Simulation summary

| Compound | Space group | System | Functional | Remark | Result | expt. |
|---|---|---|---|---|---|---|
| NbMo₂ | Fmmm | - | DFT (PBEsol) | - | density of states within about 0.2 eV of the Fermi level 0.525 states/eV per atom; mean Fermi velocity 8.062 10⁵ m/s; shear modulus (Hill average) 104.2 GPa; Young's modulus (Hill average) 274.1 GPa; Poisson's ratio (Hill average) 0.316; longitudinal speed of sound in a polycrystal 6.259 km/s | - |
| MnPtTe2 | Pmma | +2% uniaxial strain along [100] | DFT (PBEsol) | - | density of states within about 0.2 eV of the Fermi level 0.669 states/eV per atom; spin polarisation near the Fermi level -19.62 %; largest spin moment on one atom 3.221 μB; energy relative to the unstrained cell 2.443 meV/atom; uniaxial stress, positive in tension 2.016 GPa | - |
| Ni₃Sb | P6₃/mmc | - | DFT (PBEsol) | - | density of states within about 0.2 eV of the Fermi level 0.775 states/eV per atom | - |
| TiRuP | P6̄2m | at 2 GPa | DFT (PBE) | - | density of states within about 0.2 eV of the Fermi level 0.741 states/eV per atom | - |
| ZrMoN₂ | P6̄m2 | uniaxial [11̄00] strain of +1% | DFT (PBE) | - | density of states within about 0.2 eV of the Fermi level 0.533 states/eV per atom; mean Fermi velocity 2.597 10⁵ m/s; energy relative to the unstrained cell 1.147 meV/atom; uniaxial stress, positive in tension 3.155 GPa | - |
| MoAg | Pm3̄m | - | r2SCAN meta-GGA | - | density of states within about 0.2 eV of the Fermi level 1.277 states/eV per atom | - |
| Hf2Ti3N5 | R-3m | -1% uniaxial strain along [0001] | DFT (PBEsol) | - | density of states within about 0.2 eV of the Fermi level 0.369 states/eV per atom; energy relative to the unstrained cell 1.264 meV/atom; uniaxial stress, positive in tension -3.810 GPa | - |
| HfNbCr₂Mo₄ | P4/mmm | uniaxial [001] strain of +2% | MS2 | doubtful: the average over energy may be far from the value at the Fermi level itself, and can even change the other way | density of states within about 0.2 eV of the Fermi level 0.742 states/eV per atom | - |
| YAgO₂ | P6̄m2 | input structure in space group P3m1 | DFT (PBEsol) | doubtful | density of states within about 0.2 eV of the Fermi level 0.129 states/eV per atom | - |
| PtNiRu₂ | C2/m | - | DFT (PBE) | - | density of states within about 0.2 eV of the Fermi level 1.414 states/eV per atom; mean Fermi velocity 3.085 10⁵ m/s | - |
| CuCo2AuSn2 | P-3m1 | - | r2SCAN meta-GGA | - | density of states within about 0.2 eV of the Fermi level 0.684 states/eV per atom | - |
| ordered Ta₀.₂₅Nb₀.₇₅N | Imm2 | - | DFT-LDA | - | density of states within about 0.2 eV of the Fermi level 0.098 states/eV per atom | - |
| AgGaSSe | - | 2D form | WC | - | density of states within about 0.2 eV of the Fermi level 0.733 states/eV per atom | - |
| B2 ScCu | - | - | DFT (PBE) | - | density of states within about 0.2 eV of the Fermi level 0.691 states/eV per atom; mean Fermi velocity 4.827 10⁵ m/s | - |
| Pt₃NiGeSi₃ | Pm | uniaxial [001] strain of +3% | DFT-LDA | - | density of states within about 0.2 eV of the Fermi level 0.315 states/eV per atom | - |
| Pd₃Ni₃Mn₂N₂ | P4mm | uniaxial [001] strain of +1.6% | DFT (PBE) | - | density of states within about 0.2 eV of the Fermi level 0.604 states/eV per atom; spin polarisation near the Fermi level -37.20 %; largest spin moment on one atom 4.173 μB; energy relative to the unstrained cell 0.394 meV/atom; uniaxial stress, positive in tension -2.433 GPa | - |
| GeMoS₃ | P2₁/m | - | DFT (PBEsol) | - | density of states within about 0.2 eV of the Fermi level 0.158 states/eV per atom | - |
| GeSiCSn | P3m1 | +1.2% uniaxial strain along [0001] | DFT (PBEsol) | - | density of states within about 0.2 eV of the Fermi level 0.079 states/eV per atom; energy relative to the unstrained cell 1.881 meV/atom; uniaxial stress, positive in tension 2.704 GPa | - |
| BVC₂ | R3m | - | DFT (PBE) | - | density of states within about 0.2 eV of the Fermi level 0.095 states/eV per atom | - |
| AuCd-type MoIr | - | - | DFT (PBE) | - | density of states within about 0.2 eV of the Fermi level 0.670 states/eV per atom; mean Fermi velocity 5.496 10⁵ m/s | - |
| ordered Hg₀.₅Zn₀.₅S₀.₅Se₀.₅ | P4/mmm | - | SCAN | - | density of states within about 0.2 eV of the Fermi level 0.260 states/eV per atom; mean Fermi velocity 6.530 10⁵ m/s | - |
| PbZnSe₂ | R3̄m | in the PbZnS₂ lattice | PBE+SOC | - | density of states within about 0.2 eV of the Fermi level 0.052 states/eV per atom | - |
| B20 manganese silicide | - | uniaxial ε_[110] = +3%, ε_⊥ = 0 | DFT (PBE) | - | density of states within about 0.2 eV of the Fermi level 0.627 states/eV per atom; spin polarisation near the Fermi level -55.06 %; largest spin moment on one atom 1.082 μB; uniaxial stress, positive in tension 10.70 GPa | unstrained MnSi (B20, P213): ordered moment = 0.4 μB (for Mn, approximate, low-temperature helical phase) |
| MoReS₄ | - | 2D form | revPBE | - | density of states within about 0.2 eV of the Fermi level 0.497 states/eV per atom | - |